Within r2SCAN, rhombohedral U₂Re₂Os in R3̄m is found to have an atomic volume of 18.0 A^3/atom.